DFT-LDA predicts that beryllium at the platinum position (site 3 of 3) in tetragonal Pt3Al (space group P4/mbm, No. 127) (1 in 24) has a density of states within about 0.4 eV of the Fermi level of 0.498 states/eV per atom.
HSE predicts that silver at the palladium position (site 2 of 2) in NaPd3Ge2 (space group Imma, No. 74) (1 in 18) has a density of states within about 0.4 eV of the Fermi level of 0.162 states/eV per atom.